DFT results

r²SCAN+rVV10 predicts that CsTl(SH)2 (space group I4/m) has a m$_{e}$* (DOS) of 0.33 m_e, a 300 K effective density of conduction-band states N$_{C}$ of 4.7e+18 per cm³, an energy separation to the next conduction band of 1.18 eV, a valence-band hole effective mass of 1.3 m_e, a hole density-of-states effective mass of 1.4 m_e and an effective density of states in the valence band at 300 K of 4.3e+19 per cm³.